At the r²SCAN+U level, rhombohedral PbMgF6 in R-3 shows a total magnetic moment per atom of 0.00 Bohr magnetons per atom.

According to r²SCANh, orthorhombic Na3AgS2 in Ibam has a total magnetic moment per atom of 0.00 Bohr magnetons per atom.

According to PBE, hexagonal B2O3 in P-62m has a total magnetic moment per atom of 0.00 Bohr magnetons per atom.

According to r²SCAN+D4, monoclinic SbAsO4 in P2_1/m has a total magnetic moment per atom of 0.00 Bohr magnetons per atom.

At the PBE level, orthorhombic YCoIrB2 in F222 shows a total magnetic moment per atom of 0.00 Bohr magnetons per atom.

According to r2SCAN, tetragonal NaTbO2 in I4_1/amd (remark: 4f moments left out) has a total magnetic moment per atom of 0.00 Bohr magnetons per atom.

According to r2SCAN, NaB3CN2 in Amm2 has a total magnetic moment per atom of 0.00 Bohr magnetons per atom.

According to r2SCAN, orthorhombic Cu4Sc2S5 in Cmc2_1 has a total magnetic moment per atom of 0.00 Bohr magnetons per atom.

At the r2SCAN level, rhombohedral Ga4AlAs5 in R3m shows a total magnetic moment per atom of 0.00 Bohr magnetons per atom.

According to r²SCAN+U, triclinic Li2Fe2(SO4)2F3 in P1 has a total magnetic moment per atom of 0.06 Bohr magnetons per atom.

At the r2SCAN level, orthorhombic Fe3PdB2 in Fmm2 shows a total magnetic moment per atom of 1.25 Bohr magnetons per atom.

According to r²SCAN+rVV10, monoclinic PNS in Cc has a total magnetic moment per atom of 0.00 Bohr magnetons per atom.

At the PBE level, tetragonal CoIrO4 in P-42_1m shows a total magnetic moment per atom of 0.02 Bohr magnetons per atom.

According to r2SCAN, tetragonal NaAgS in P4/nmm has a total magnetic moment per atom of 0.00 Bohr magnetons per atom.

At the HSEsol level, Au3InCl6 in R-3 shows a total magnetic moment per atom of 0.00 Bohr magnetons per atom.

According to r2SCAN, rhombohedral RbCrO2 in R-3m has a total magnetic moment per atom of 0.75 Bohr magnetons per atom.

At the r2SCAN level, Cs2LiBiF6 in Fm-3m shows a total magnetic moment per atom of 0.00 Bohr magnetons per atom.

At the r2SCAN level, monoclinic Na3MoRh2As3 in P2_1/m shows a total magnetic moment per atom of 0.00 Bohr magnetons per atom.

At the r2SCAN level, tetragonal Mn3FeIr6 in I4/mmm shows a total magnetic moment per atom of 0.00 Bohr magnetons per atom.

At the r2SCAN level, tetragonal YCoGa5 in P4/mmm shows a total magnetic moment per atom of 0.00 Bohr magnetons per atom.

At the r²SCAN+U level, monoclinic Li2CoSnO4 in P2/m shows a total magnetic moment per atom of 0.00 Bohr magnetons per atom.

According to r2SCAN, hexagonal Na2CdSn in P6_3/mmc has a total magnetic moment per atom of 0.00 Bohr magnetons per atom.

At the r2SCAN level, scheelite-type SrMoO4 in I41/a shows a total magnetic moment per atom of 0.00 Bohr magnetons per atom.

According to PBE, orthorhombic MgMn2Pt4Sn in Cmmm has a total magnetic moment per atom of 0.00 Bohr magnetons per atom.